Calculated properties

According to r²SCAN+rVV10, BiInLa2 [Cmcm] has a plasma energy of 1.81 eV, an rms Fermi velocity ⟨v_F²⟩^(1/2) of 3.33 ×10⁵ m/s, a ρ_0λ product of 53.6 ×10⁻¹⁶ Ω m², a minimum plasma energy ħω_p of 0.76 eV, a maximum plasma energy ħω_p of 2.19 eV and a product of bulk resistivity and mean free path (ρ_0λ) along the optimal axis of 38.2 ×10⁻¹⁶ Ω m². At the DFT-r2SCAN level, PdSSe2Y4 [P2/m] shows an interband imaginary permittivity ε″ at 3 eV of 5.2 and an interband imaginary permittivity ε″ at 5 eV of 6.9. According to DFT-r2SCAN, NbMn4Ru [F-43m] has an interband imaginary permittivity ε″ at 3 eV of 24 and an interband imaginary permittivity ε″ at 5 eV of 11. According to DFT-r2SCAN, HfPdPt [P-3m1] has a DOS at E_F of 0.51 per eV per atom. According to DFT-r2SCAN, LiCm2HO3 [Immm] has an average electron effective mass of 0.61 m₀. At the r²SCAN+U level, ordered PuI0.5Cl1.5 [C2/m] shows an occupied Cl 3p band centre relative to the VBM of -5.86 eV. According to r²SCAN+rVV10, Cl4CuSrTl [P2_1/m] has a mean atoms-in-molecules (AIM) basin volume for Tl of 30.8 Å3, a mean atoms-in-molecules (AIM) basin volume for Sr of 18.4 Å3, a mean atoms-in-molecules (AIM) basin volume for Cu of 13.7 Å3 and a mean atoms-in-molecules (AIM) basin volume for Cl of 29.3 Å3. At the DFT-HSE06 level, NaHgAuS2 [Pccm] shows a calculated minimum direct band gap of 2.81 eV, a calculated E_g (with SOC) of 2.52 eV and a calculated spin-orbit-corrected direct band-gap energy of 2.78 eV. At the r²SCAN shifted to the HSE06 gap level, Bi6AmO12 [R-3] shows a long-wavelength index of refraction of 2.67, a high-frequency dielectric constant ε_∞ of 7.16, an index of refraction n for 589 nm light of 2.34, a long-wavelength Δn of 0.121, a Δn at 589 nm of 1.022 and a direct-transition absorption onset at α = 1 × 10⁴ cm⁻¹ of 1.16 eV. At the DFT-r2SCAN level, Ga2Hf5N3 [R-3m] shows a plasma energy of 3.36 eV, an rms Fermi velocity ⟨v_F²⟩^(1/2) of 4.62 ×10⁵ m/s, a ρ_0λ product of 20.9 ×10⁻¹⁶ Ω m², a minimum plasma energy ħω_p of 2.99 eV, a maximum plasma energy ħω_p of 3.53 eV and a product of bulk resistivity and mean free path (ρ_0λ) along the optimal axis of 18.9 ×10⁻¹⁶ Ω m². At the DFT-HSE06 level, Sr3Ca5Mn8O21 [P1] shows a calculated energy gap for one spin direction of 3.56 eV. According to r²SCAN+rVV10, KAgZrTe3 [P21/m] has a shortest Ag–Te distance of 2.77 Å, a shortest Zr–Te distance of 2.85 Å and a shortest K–Te distance of 3.48 Å. According to DFT-r2SCAN, CaCu9Ge4 [I4/mcm] has a shortest Cu–Ge distance of 2.44 Å, a nearest-neighbour Cu–Cu distance of 2.45 Å and a shortest Ca–Ge distance of 3.36 Å. At the DFT-r2SCAN level, LaRh [Cmcm] shows a reflectance at 450 nm of 55 %, a reflectance at 550 nm of 58 %, a reflectance at 633 nm of 58 % and a reflectance at 650 nm of 58 %. At the DFT-r2SCAN level, Co3CrN4 [I-42m] shows an average net Bader charge per Co atom of 1.10 e, an average net Bader charge per Cr atom of 1.66 e and an average net Bader charge per N atom of -1.24 e. At the DFT-r2SCAN level, H6O6Sr2Zn [P2_1/c] shows a ΔH_f of -1.76 eV per atom. According to DFT-r2SCAN, ordered BaIn0.5Ga3.5 [P-4m2] has a nearest-neighbour Ga–Ga distance of 2.59 Å, a shortest In–Ga distance of 2.76 Å and a shortest Ba–Ga distance of 3.51 Å. According to DFT-r2SCAN, GaMgPtRu [F-43m] has a mean atoms-in-molecules (AIM) basin volume for Mg of 4.7 Å3, a mean atoms-in-molecules (AIM) basin volume for Ru of 18.7 Å3, a mean atoms-in-molecules (AIM) basin volume for Pt of 22.0 Å3 and a mean atoms-in-molecules (AIM) basin volume for Ga of 11.5 Å3. According to GW (G0W0@r²SCAN), Al12CaO27Si4 [P-3] has a calculated minimum direct band gap of 9.25 eV, a renormalisation factor Z at the valence-band maximum of 0.82 and a Z(CBM) of 0.86. At the DFT-r2SCAN level, CHf3Te [Cmcm] shows a volume of 18.1 Å³ per atom. At the r²SCAN+U+rVV10 level, RbMnBrCl2 [R-3m] shows an average net Bader charge per Rb atom of 0.89 e, an average net Bader charge per Mn atom of 1.40 e, an average net Bader charge per Br atom of -0.74 e and an average net Bader charge per Cl atom of -0.77 e. At the DFT-r2SCAN level, GaSn3Sr [C2/m] shows a volume of 27.9 Å³ per atom. According to r²SCAN+U, MoO7P2 [P2_1] has an E_above_hull of 0.0 meV atom⁻¹ and a mass density of 3.25 g/cm3. At the r²SCAN+rVV10 level, AuLa2Se [Cmcm] shows a plasma energy of 3.15 eV, an rms Fermi velocity ⟨v_F²⟩^(1/2) of 4.39 ×10⁵ m/s, a ρ_0λ product of 22.8 ×10⁻¹⁶ Ω m², a minimum plasma energy ħω_p of 1.41 eV, a maximum plasma energy ħω_p of 3.85 eV and a product of bulk resistivity and mean free path (ρ_0λ) along the optimal axis of 16.0 ×10⁻¹⁶ Ω m².